D022 tantalum trialuminide (I4/mmm, No. 139) by RPBE//rev-vdW-DF2 => enthalpy of formation at 298 K (harmonic approximation) -0.307 eV per atom
Pca2_1 ZrO2 (111) slab in vacuum (2 cation layers), polar along c, each face carrying 4 H2O per 46 Å² surface cell by PBEsol on r2SCAN+rVV10 geometries (remark: not checked against measurements) => bulk energy of the parent phase with respect to monoclinic P21/c bulk 52.3 meV per cation
rupture of the silicon–silicon bond in a Si(SiH3)(OH)2-SiH3 cluster representing silicon by HF together with acetic acid in aqueous medium, 3 additional explicit water molecules, 1 M preassociated etchant, associative pathway by ωB97M-V/C-PCM//B3LYP-D4 (remark: this method missed its lab check; the change with temperature is unreliable) => log10 of the pseudo-first-order Eyring rate constant per bond in s⁻¹ at 80 °C and 1 mol/L preassociated etchant -0.6
single tungsten atom on the (10-10) face of ruthenium by transition-state theory on PBEsol (remark: the same calculation in r2SCAN+rVV10 missed its lab check on barriers) => k_hop,2 per path, second-easiest direction (T = 25 °C) 3.3e-12 s⁻¹, k_hop,2 per path, second-easiest direction (T = 100 °C) 1.8e-07 s⁻¹, k_hop,2 per path, second-easiest direction (T = 250 °C) 0.047 s⁻¹, k_hop,2 per path, second-easiest direction (T = 400 °C) 47 s⁻¹